{"formula": "orthorhombic nickel trialuminide (NiAl₃)", "sg": "Pnma", "case": "cementite-type structure, axes c < a < b, in shear on (010) along [100], other stresses relaxed", "xc": "r²SCAN", "relative volume change at 21% shear strain [%]": 2.9, "relative volume change at 22.8% shear strain [%]": 3.4, "relative volume change at 24.5% shear strain [%]": 3.8}
{"formula": "Ga7AlAs8", "sg": "F-43m", "case": "interstitial N, an ordered alloy", "xc": "DD-RSH-CAM", "remark": "a lower state may be missing; this method missed its lab check on levels", "zero-phonon line (ZPL) for electron capture at q = 0 [eV]": 0.58, "structural relaxation energy after a defect of charge 0 captures an electron [eV]": 0.42, "mean phonon energy ħω for electron capture at q = 0 [meV]": 34, "lower bound on the electron–phonon coupling strength (Huang–Rhys S) for electron capture at defect charge 0": 12.3, "classical electron capture barrier ΔEb (initial charge 0) [eV]": 0.01}
{"formula": "Ru_Si at the coincidence-site interface between C54 TiSi₂(001) and 3C-SiC(111) terminated by Si", "case": "substituting for Si 3.2 Å from the interface plane, one solute atom per 0.59 nm², matched at 3:7 surface cells, rotated by 10.7°, SiC strained by 1.6% and 1%, with a the shortest axis and c the longest", "xc": "r²SCAN", "remark": "not checked against measurements; an idealized interface, with no sites tried inside the SiC", "energy change on moving the solute from a substitutional site in bulk TiSi₂ to the segregation site [eV]": -1.61}
{"formula": "pristine (-111) facet of m-HfO₂", "case": "W atom (in Cl5W; bonded to 5 Cl, and to O of the surface) of reacted WCl6 (split into Cl5W (on Hf and O) and Cl (on Hf)), coverage 0.76 per nm²", "xc": "r2SCAN+rVV10", "remark": "other products may be lower", "shortest W–Cl bond [angstrom]": 2.25, "longest W-Cl bond distance [angstrom]": 2.47, "tungsten–oxygen bond distance to the surface [angstrom]": 1.75, "height along the surface normal, measured from the adsorbate-free slab's topmost heavy atom [angstrom]": 2.6}
{"formula": "amorphous In-Ga oxide (In:Ga = 1:1)", "case": "O atom (bonded to 2 In and 1 Ga; to 1 In and 2 Ga without the defect; 2.14 Å from the defect) at an O vacancy (charge +2; the missing O was bonded to 3 In and 1 Ga; nearest metals In at 2.1 Å, Ga at 2.2 Å, In at 2.3 Å, In at 2.6 Å and Ga at 3.4 Å)", "xc": "HSE06 on r2SCAN geometries", "remark": "such values missed their lab check; a learned potential made the glass; the sign means little, as η is near 1", "¹⁷O NMR quadrupolar coupling parameter C_Q [MHz]": 6.31}
{"formula": "O vacancy with added NH near the interface of SiO2 on the polar faces of GaN", "case": "0.7 Å into the amorphous SiO2 from interface 1, the Ga face, (0001), of GaN against SiO2", "xc": "TASK", "remark": "one site in one model; shallow levels aren't counted", "stable charge state across the GaN band gap [e]": 0.00}
{"formula": "gaseous ZnMe(vinyl)", "case": "name: methyl(vinyl)zinc", "xc": "G0W0@ωB97X-D3(BJ)//ωB97X-D3(BJ)", "IE of occupied level 1, numbered from the top with degenerate levels merged [eV]": 9.7}
{"formula": "a-C:H (36 at.% H, C₉₆H₅₄)", "case": "reaction C=C + HCl → C(Cl)-CH of one molecule with one C=C bond, at one 1.36 Å bond picked as typical, with the attacked C bonded to 3 C, and the double bond's other C to 3 C at angles of 117° and 117° to the bond, at the transition state", "xc": "r2SCAN+rVV10", "remark": "the glass is a bond-switching model; a higher saddle may lie on the way", "Bader charge on the attacked C atom [e]": 0.01, "Bader charge of the double bond's other C [e]": -0.02, "Bader charge of the chlorine from the molecule [e]": -0.56, "QTAIM charge of the transferred H atom [e]": 0.15}
{"formula": "gas-phase dissociation Se(NH2)(NEt2)⁻ → Se(NH2) + NEt2⁻", "xc": "ωB97M-V//ωB97X-D3(BJ)", "remark": "not checked against measurements; the ion is at best metastable", "ΔE_diss(0 K) [eV]": 1.09}
{"formula": "cubic scandium oxide", "case": "pair made of a Zr dopant on a Sc site and interstitial H, in its lowest form at each charge", "xc": "HSE06", "remark": "not checked against measurements", "formation energy change ΔE_form of the defect in charge state 0 for a -1.5% hydrostatic change in cell volume [meV]": 69, "formation energy change ΔE_form of the defect in charge state 0 for a +1.5% hydrostatic change in cell volume [meV]": -66, "formation energy shift for q = 0 under -2% in-plane biaxial strain on (001), energetically preferred orientation [meV]": 115, "formation energy shift for q = 0 under +2% in-plane biaxial strain on (001), energetically preferred orientation [meV]": -91, "strain-induced shift in formation energy for the lowest-energy defect orientation, uniaxial stress along [110], -1% strain, q = 0 [meV]": 5, "strain-induced shift in formation energy for the lowest-energy defect orientation, uniaxial stress along [110], +1% strain, q = 0 [meV]": -37}
{"formula": "La at the Σ9 symmetric tilt boundary with GB plane (114) and tilt axis [1-10] in bcc Mo", "case": "one solute atom per 0.84 nm²", "xc": "RPBE", "remark": "only its sign in r2SCAN was checked against measurements", "change in Griffith work of interfacial separation per solute atom (Rice-Wang, negative if embrittling), solute kept at the site where cleavage finds it [eV]": -1.74}
{"formula": "4H-silicon carbide", "sg": "P6₃mc", "case": "pair made of a C antisite on the Si site and an O dopant on a C site, 4H polytype, charge +1, Cs symmetry, local vibrational mode: the 3rd highest of 3, mostly of atoms other than the defect's C and O, in a phonon gap", "xc": "PBEsol at r2SCAN's lattice", "remark": "its lab check passed, but had no case like this", "harmonic wavenumber [cm^-1]": 688}
{"formula": "H-terminated Si₀.₅Ge₀.₅(100)-(2×1) with one H per dimer atom", "case": "etch step H(g) → H (on the site's neighbour Si), with the surface's Si-Si parted (the first reaction of H• near the Ge-Si back bond of (*Ge)(*Si)(*SiH)GeH), near the site: one Si that starts bonded to Si at 2.34, Si at 2.36, Si at 2.39 and Ge at 2.40 Å, 1.22 nm² cell", "xc": "r2SCAN+rVV10", "remark": "one random arrangement of the alloy", "ΔZPE_rxn (separated reactants → product) [eV]": 0.19}
{"formula": "the gas-phase reaction Hf(CH3O)(MeCp)2(CH3) + Si(O)(OSiH3)2 → Hf(OSi(OSiH3)2(cyclo[C(CH3)CHCHCHCH]))(CH3O)(MeCp)(CH3)", "case": "second reactant: a molecular model of a silanone, which is an Si=O; surface modeled: silica", "xc": "ωB97X-D3(BJ)", "singlet TS entropy relative to isolated reactants (T = 298 K, p = 1 bar) [J/(mol K)]": -200.2, "zero-point energy correction to the activation enthalpy from separated reactants (singlet pathway) [kJ/mol]": -0.4}
{"formula": "the reaction Al(CH3)2Cl* → Al(CH3)Cl* + CH3* on Al-terminated RuAl(100) precovered with 2.5 acac per nm²", "case": "1.61 nm² cell, acac: acetylacetonate", "xc": "harmonic transition-state theory on r2SCAN+rVV10//rev-vdW-DF2", "remark": "the same calculation in rev-vdW-DF2 missed its lab check on clean surfaces' barriers; the saddle has no imaginary mode on a rigid slab; may be too fast, as any rise to the separated fragments isn't counted", "log₁₀ of the forward rate constant kf (s⁻¹) at 200 °C": -0.1, "log₁₀ of the forward rate constant kf (s⁻¹) at 300 °C": 2.0, "log₁₀ of the forward rate constant kf (s⁻¹) at 400 °C": 3.4}
{"formula": "cubic rhodium aluminide (RhAl)", "sg": "Pm-3m", "case": "vacancy-assisted K migration, on Rh's site, paired with a vacancy of Rh, rich limits set by the pure elements or spontaneous vacancies, ignoring other compounds", "xc": "r²SCAN", "remark": "this method missed its lab check; may not be converged with the cell's size; an upper bound; diffusion in real samples may be far faster", "Rh-rich activation energy for diffusion via equilibrium vacancies [eV]": 4.87, "Al-rich activation energy for diffusion via equilibrium vacancies [eV]": 3.09}
{"formula": "HCOOH* → COOH* + H* on Ir(111) precovered with 3.9 CO/nm²", "case": "1.03 nm² cell", "xc": "harmonic transition-state theory on optB88-vdW//rev-vdW-DF2", "remark": "the same calculation in rev-vdW-DF2 missed its lab check on clean surfaces' barriers", "log₁₀ of the forward rate constant kf (s⁻¹) at 200 °C": 4.3, "log₁₀ of the forward rate constant kf (s⁻¹) at 300 °C": 5.8, "log₁₀ of the forward rate constant kf (s⁻¹) at 400 °C": 6.8, "log10 of the backward rate constant in site⁻¹ s⁻¹ at 300 °C and unit coverages": 2.2}
{"formula": "W(110)/wz-Ga₀.₆₇Sc₀.₃₃N(0001)/W(110) heterostructure under short-circuit conditions", "case": "8 cation planes thick, ordered alloy with zigzag chains of the rarer cation, bcc W strained to fit the film, single domain, at the interface that the polarization points away from", "xc": "r2SCAN+rVV10", "remark": "not checked against measurements; an interface reacted", "areal number density of film Sc to electrode W contacts [per nm²]": 14.1, "shortest Sc(film)–W(electrode) distance [angstrom]": 2.74, "mean separation of film Sc and electrode W atoms in contact across the interface [angstrom]": 3.26}
{"formula": "cleavage of CCCC(CF₂)O* into CCCC(CF)O* and F* on Al/Cu-terminated η2-CuAl(001) (setting with b shortest and a longest)", "xc": "harmonic transition-state theory on rev-vdW-DF2", "remark": "this method missed its lab check on barriers; the saddle has no imaginary mode on a rigid slab; the saddle is mainly another motion than the bond's breaking", "log₁₀ of the forward rate constant kf (s⁻¹) at 200 °C": 10.0, "log₁₀ of the forward rate constant kf (s⁻¹) at 300 °C": 10.4, "log₁₀ of the forward rate constant kf (s⁻¹) at 400 °C": 10.7}
{"formula": "gas-phase reaction CH2CCHNCH2 → CH2CCH + CH2N", "xc": "a collision-limit estimate on CCSD(T)//PBE0-D3(BJ) with Lindemann falloff", "remark": "not checked against measurements", "log10 of the upper limit to the rate constant in s⁻¹ at 300 °C in 100 Pa of N₂": -6.0}
{"formula": "the gas-phase protolysis MoOCl4 + HBr → MoOBrCl3 + HCl", "xc": "PW6B95-D3(BJ)//ωB97X-D3(BJ)", "remark": "the same calculation in ωB97M-V missed its lab check on transition metals' reaction enthalpies", "molar reaction enthalpy ΔrH at T = 298 K [kJ/mol]": -5.7}
{"formula": "reaction Ru(C2H5)Cp(CO)2* → Ru(CH3CH)Cp(CO)2* + H* on Ru(10-11)", "xc": "r2SCAN+rVV10//rev-vdW-DF2", "remark": "the same calculation in rev-vdW-DF2 missed its lab check; the barrier may be far too high, as the path may not begin at the reactant's lowest pose", "activation energy from the adsorbed reactant [eV]": 0.59}
{"formula": "amorphous In-Zn mixed oxide with a molar In-to-Zn ratio of 1:1", "case": "In atom (bonded to 5 O at 2.03 to 2.54 Å), defect-free, quenched sample 5", "xc": "r²SCAN", "remark": "such values missed their lab check, which had only other elements; a learned potential made the glass", "¹¹⁵In nuclear quadrupole coupling constant (C_Q) [MHz]": 361, "asymmetry ηQ of the quadrupole coupling tensor": 0.58}
{"formula": "Ge(100)-(2×1) with singly Cl-capped dimer atoms and 3.1 O/nm² adsorbed", "case": "reaction 1/2 O2(g) → O(surface), 1.28 nm² cell", "xc": "rev-vdW-DF2//r2SCAN+rVV10", "remark": "r2SCAN+rVV10 missed its lab check on metals; a rebuilt layer, which a real surface needn't reach", "coverage-averaged reaction energy, 0 → this coverage [eV]": -2.29, "avg. reaction energy, initial coverage 1.6 nm⁻², final coverage as stated [eV]": -2.19}
{"formula": "amorphous phase of In-Ga-Zn-O with 10:1:1 cation stoichiometry", "case": "O atom (neighbours Ga at 1.81 Å (which has 4 O), Zn at 1.88 Å (4 O), In at 2.15 Å (5 O); 3.6 Å from the defect) at an O vacancy (charge 0; the missing O was bonded to 2 In and 1 Ga; nearest metals In at 1.7 Å, Ga at 1.8 Å, In at 2.6 Å, Zn at 3.7 Å and Ga at 3.8 Å)", "xc": "LAK on r2SCAN geometries", "remark": "such values missed their lab check; a learned potential made the glass", "¹⁷O NMR quadrupolar coupling parameter C_Q [MHz]": 4.41, "asymmetry ηQ of the quadrupole coupling tensor": 0.35}
{"formula": "Ti adatom on TiSi₂(011) (C54 phase, Si-terminated)", "case": "top atoms shifted to the lowest form found in the cut's own cell, with a the shortest axis and c the longest", "xc": "RPBE", "remark": "the same calculation in r2SCAN missed its lab check on pure metals' adatoms; its lowest form is Si vacancy plus Si adatom plus Ti adatom; a lower path may exist; a lower form of the defect may exist; uses lower magnetic states in which it wasn't relaxed; this form of the face wouldn't be stable in equilibrium", "activation energy for migration along [-100] [eV]": 1.37, "E_f + Em, diffusion ∥ [-100], stoichiometric, 300 °C [eV]": 1.67, "energy difference ΔE (saddle point minus unreconstructed defect) for the [-100] migration path [eV]": 1.13, "migration barrier across [-100] [eV]": 1.37, "Arrhenius activation energy for diffusion (formation + migration) at right angles to [-100], stoichiometric material at 300 °C [eV]": 1.67, "barrier height for diffusion across [-100] (lowest metastable state on the path taken as zero) [eV]": 1.13}
{"formula": "an extra Pd atom in amorphous InGaZnO4", "case": "charge +2, mean over cells", "xc": "HSE06 on r2SCAN geometries", "remark": "not checked against measurements; a learned potential made the glass; a saddle is unconfirmed; a lower path may be missing", "barrier for 10 Å migration out of its deepest site [eV]": 3.02}
{"formula": "cubic purple plague (AuAl₂)", "sg": "Fm-3m", "case": "isolated 0.35 nm thick (111) slab, 3 atomic layers, both faces Al-terminated and cut 0.87 Å above the next Au layer, 300 K, current along [10-1]", "xc": "r²SCAN", "remark": "not checked against measurements", "ballistic conductance per width G/W at -0.2 eV relative to the Fermi level [G₀/nm]": 4.63, "ballistic conductance per width G/W at -0.1 eV relative to the Fermi level [G₀/nm]": 4.62, "ballistic conductance per width G/W at +0.1 eV relative to the Fermi level [G₀/nm]": 4.53, "ballistic conductance per width G/W at +0.2 eV relative to the Fermi level [G₀/nm]": 4.05}
{"formula": "Dy2O3", "sg": "Ia-3", "case": "B on O's site", "xc": "G0W0 from r2SCAN + r2SCAN relaxation energies", "remark": "an unsure finite-size correction; a charge may not be stable; the host's gap may be too narrow; not converged with the cell's size; not checked against measurements; 4f levels left out", "E(4+/3+) - E_VBM [eV]": 2.69}
{"formula": "*SiF₂I → *SiFI + *F on the Si/Ti-terminated Ti₅Si₃(0001) facet", "xc": "optB88-vdW//rev-vdW-DF2", "remark": "the same calculation in rev-vdW-DF2 missed its lab check; the program warned about an electronic state; the barrier may be too low, as DFT didn't follow the whole path", "activation energy from the adsorbed reactant [eV]": 0.49}
{"formula": "bare anatase TiO2(101)", "case": "one impact of a neutral 25 eV Ar atom, incident along the normal, aimed at a point 0.1 Å from the highest Ti atom, on a line that passes 1.58 Å from O at the top and 0.10 Å from Ti 0.9 Å below the top, slab at 0 K", "xc": "PBEsol on r2SCAN geometries", "remark": "not checked against measurements; one trajectory, not a mean", "permanent energy change of the relaxed substrate and any sputtered or scattered species at rest, referenced to the unbombarded substrate and free projectile [eV]": 2.42}
{"formula": "clean Si(111) 2×2 surface with Si adatoms", "case": "reaction P(SiH3)3(g) → P(SiH3)2* + SiH3* (dissociative adsorption; P(SiH3)2 goes to the Si adatom and SiH3 to the Si rest atom) at an adatom and the nearest rest atom (bare Si and bare Si), 1.54 nm² cell", "xc": "transition-state theory on rev-vdW-DF2//r2SCAN+rVV10", "remark": "r2SCAN+rVV10 missed its lab check on barriers; a spin crossing wasn't calculated; the surface has already gained unpaired spins", "base-10 logarithm of the rate constant (s⁻¹) at 400 °C, with the adsorbed state as the initial state": 10.9, "base-10 logarithm of the rate constant (s⁻¹) at 600 °C, with the adsorbed state as the initial state": 11.1, "base-10 logarithm of the rate constant (s⁻¹) at 800 °C, with the adsorbed state as the initial state": 11.3, "base-10 logarithm of the rate constant (s⁻¹) at 1000 °C, with the adsorbed state as the initial state": 11.4}